monoclinic HfO<sub>2</sub> (P2<sub>1</sub>/c, #14), complex formed by a substitutional lanthanum impurity at the hafnium site and a substitutional fluorine impurity at the oxygen site (La<sub>Hf</sub>–F<sub>O</sub>), charge -2, on the O site with 3 Hf at 2.04 to 2.14 Å, atom: F with 3 Hf at 2.07 to 2.74 Å, 2 O at 2.29 to 2.44 Å and 1 La at 2.42 Å, part of the defect / HSE06 ΔSCF on r2SCAN geometries (remark: such values missed their lab check, which had only other elements) / F 1s core-level shift with respect to F_O in the +1 charge state: -1.76 eV